{"formula": "crystalline GeBr4", "case": "molecular crystal, space group P21/c, Z = 4 in the primitive cell", "xc": "rev-vdW-DF2", "mean bond length ⟨d(Ge–Br)⟩ [Å]": 2.308, "closest approach of bromine and germanium atoms in different molecules [Å]": 4.22, "smallest intermolecular Br–Br separation [Å]": 3.85}